{"compound": "Si", "space_group": "Fd-3m", "system": "interstitial Ru at the 90° Shockley partial, Burgers vector 1/6⟨112⟩, line along ⟨110⟩, glide plane (111), core structure: glide set, with the double-period reconstruction, one defect per 15.4 Å of line", "method": "HSE06 on r²SCAN geometries", "remark": "not checked against measurements", "lowest-formation-energy charge state in the dislocation core, E_F at midgap [e]": 0.00, "thermodynamically stable defect charge state in bulk, midgap Fermi level [e]": 0.00, "charge transition level ε(+1/0) at the dislocation core, relative to the bulk VBM [eV]": 0.25, "charge transition level ε(0/-1) at the dislocation core, relative to the bulk VBM [eV]": 0.84, "bulk defect level (+1/0) above E_v [eV]": 0.12, "bulk defect level (0/-1) above E_v [eV]": 1.14}